Simulation summary

| formula | symmetry | method | remark | calculated lowest unoccupied minus highest occupied band energy on the Brillouin-zone sampling grid (can exceed the band gap, 0 if smaller than 0.1 eV) [eV] |
|---|---|---|---|---|
| Sm<sub>4</sub>Fe<sub>5</sub>Ni<sub>3</sub> | P6<sub>3</sub>/mmc | DFT (PBE) | 4f levels left out | 0.00 |
| FeNi<sub>2</sub>P<sub>2</sub>O<sub>8</sub> | P2<sub>1</sub>/c | r2SCAN meta-GGA | - | 0.47 |
| K<sub>4</sub>CuNiF<sub>8</sub> | P4/mmm | PBE+U | - | 0.00 |
| AgNiMo<sub>2</sub>O<sub>8</sub> | C2/c | PBE+U | - | 0.27 |
| SrEu<sub>2</sub>In<sub>4</sub>Sn | Cmcm | PBE+U | - | 0.00 |
| La<sub>2</sub>NiVO<sub>6</sub> | P2<sub>1</sub>/c | PBE+U | - | 1.65 |
| Na<sub>4</sub>FeF<sub>7</sub> | F-43m | PBE+U | - | 4.25 |
| Cs<sub>2</sub>Co<sub>3</sub>HfF<sub>12</sub> | R-3m | PBE+U | - | 3.22 |
| LiFeHf<sub>2</sub>F<sub>11</sub> | C2/m | r2SCAN meta-GGA | - | 1.21 |
| EuZn5Ga | P63/mmc | PBE+U | - | 0.00 |
| BeFe<sub>5</sub>O<sub>8</sub> | F-43m | PBE+U | - | 0.62 |
| Ca<sub>3</sub>ScMnO<sub>6</sub> | C2/c | PBE+U | - | 1.38 |
| FeCoP<sub>2</sub>O<sub>8</sub> | P2<sub>1</sub>/m | r2SCAN meta-GGA | - | 0.99 |
| SrCo<sub>6</sub>Si<sub>6</sub> | Ibam | DFT (PBE) | - | 0.00 |
| LiNi3AlO5 | C2/m | PBE+U | - | 3.41 |
| Co<sub>2</sub>SO<sub>5</sub> | C2 | PBE+U | - | 2.30 |